First-principles data

SrRhAs in P63/mmc, no. 194, v_As×, 24 atoms per supercell by DFT-HSE06 → DOS within ~0.4 eV of EF 0.594 states/eV per atom
Zr4NiCu in P4/mcc, no. 124, v_Cu×, 24 atoms per supercell by BEEF-vdW → DOS within ~0.4 eV of EF 1.207 states/eV per atom
Zr3Ta4C7 in C2/m, no. 12, Hf_Zr (site 1 of 2), site fraction 1/9 by HSE12 → DOS within ~0.4 eV of EF 0.194 states/eV per atom
Ta4NbW in P4/mmm, no. 123 by vdW-DF → DOS within ~0.4 eV of EF 1.157 states/eV per atom
Ga-III in I4/mmm by DFT-PBEsol → DOS within ~0.4 eV of EF 0.387 states/eV per atom
Fe4Co3Ni9 in P-4m2, no. 115, Pd_Ni (site 3 of 5), dopant: Pd, 5.56% by DFT-PBEsol → DOS within ~0.4 eV of EF 0.820 states/eV per atom, electron spin polarization in an energy window around EF -48.15 %, net spin magnetisation per cell 43.03 μB, maximum site-projected spin moment 2.908 μB
Ba2RuAlO6 in Fm-3m, no. 225 by DFT-PBEsol (remark: not the ground state; doubtful: the moment doesn't fit the electron count, so bands are partly filled on this k-mesh) → DOS within ~0.4 eV of EF 0.269 states/eV per atom, electron spin polarization in an energy window around EF 30.17 %, maximum site-projected spin moment 1.340 μB
ZrAgZn2 in Cmcm by r2SCAN+rVV10+SOC → DOS within ~0.4 eV of EF 0.474 states/eV per atom
ZrVTe4, neutral Te vacancy (next to 1 V and 2 Zr) in a sheet, 36-atom cell by DFT-r2SCAN → DOS within ~0.4 eV of EF 0.452 states/eV per atom, electron spin polarization in an energy window around EF 55.88 %, maximum site-projected spin moment 2.051 μB
Si5C in Cmc21, no. 36, v_Si× (site 5 of 5), 60 atoms per supercell by GFN1-xTB (tight binding) → DOS within ~0.4 eV of EF 0.160 states/eV per atom
Pd7In in Fm-3m, no. 225 by DFT (LDA) → DOS within ~0.4 eV of EF 1.148 states/eV per atom
Ti6WCo5 in Immm, no. 71 by DFT-PBEsol → DOS within ~0.4 eV of EF 0.910 states/eV per atom, electron spin polarization in an energy window around EF 11.34 %, maximum site-projected spin moment 0.611 μB
Fe4RuCo4Ni in Pm by TM → DOS within ~0.4 eV of EF 0.775 states/eV per atom, electron spin polarization in an energy window around EF -23.02 %, maximum site-projected spin moment 2.800 μB
TiNb2WAl12 in Cmm2, no. 35 by DFT-HSE06 → DOS within ~0.4 eV of EF 0.139 states/eV per atom
Ba3Fe2SnO9 in P4/mmm, no. 123 by DFT-HSE06 → DOS within ~0.4 eV of EF 0.075 states/eV per atom, electron spin polarization in an energy window around EF 91.76 %, maximum site-projected spin moment 3.713 μB
TiIrRh2 in P4/mmm, no. 123 by DFT (LDA) → DOS within ~0.4 eV of EF 0.859 states/eV per atom
PtAgF6 in R-3 by rev-vdW-DF2 → DOS within ~0.4 eV of EF 0.726 states/eV per atom
La3Te2S in P-3m1, no. 164 by DFT-r2SCAN → DOS within ~0.4 eV of EF 0.629 states/eV per atom
Pt5SSe4Te5 in P3m1, no. 156, Br_Se (site 4 of 4), site fraction 1/12 by optB88-vdW → DOS within ~0.4 eV of EF 0.394 states/eV per atom
Sc3Ti2TaN6 in C2/m, no. 12, vanadium on the Ti site, site fraction 1/6 by DFT-PBEsol → DOS within ~0.4 eV of EF 0.332 states/eV per atom, electron spin polarization in an energy window around EF 1.18 %, net spin magnetisation per cell 0.565 μB
BaNiCu2 in R3m, no. 160, v_Ni×, 32 atoms per supercell by DFT-PBEsol → DOS within ~0.4 eV of EF 0.581 states/eV per atom
Hf2NiAsP in P63/mmc, Pt substituting for Ni, 1 in 6 by TM → DOS within ~0.4 eV of EF 0.243 states/eV per atom
Mg2PtSn in P4/mmm, no. 123, Cu_Pt, site fraction 1/8 by DFT-HSE06 → DOS within ~0.4 eV of EF 0.266 states/eV per atom
Ba2Cd in I4/mmm, Sn substituting for Cd, 1 in 9 by vdW-DF3-opt1 → DOS within ~0.4 eV of EF 1.022 states/eV per atom
MgRh2 in Fd-3m, no. 227 by DFT (LDA) → DOS within ~0.4 eV of EF 1.073 states/eV per atom
MgLa3Bi5 in P63/mcm, no. 193, Cd_Bi (8-fold site), site fraction 1/20 by vdW-DF2 → DOS within ~0.4 eV of EF 0.589 states/eV per atom
hexagonal Ni3Sn, Li_Ni, site fraction 1/18 by DFT-HSE06 → DOS within ~0.4 eV of EF 0.387 states/eV per atom
TaPt in P4/nmm, Pd substituting for Pt, 1 in 16 by SG4 → DOS within ~0.4 eV of EF 0.498 states/eV per atom
Ru3NiAl6 in Amm2, neutral Al vacancy (site 2 of 6), 30-atom cell by DFT-HSE06 (remark: doubtful: the average over energy may be far from the value at the Fermi level itself, and can even change the other way) → DOS within ~0.4 eV of EF 0.231 states/eV per atom
CaYAgAl in F-43m, no. 216, v_Ag×, 32 atoms per supercell by DFT (LDA) → DOS within ~0.4 eV of EF 0.666 states/eV per atom
Ba6PdN in R-3, no. 148, As_N, site fraction 1/4 by SCAN+rVV10 → DOS within ~0.4 eV of EF 0.948 states/eV per atom
Ca2LaIn9 in P4/mmm, no. 123 by r2SCAN+SOC → DOS within ~0.4 eV of EF 0.472 states/eV per atom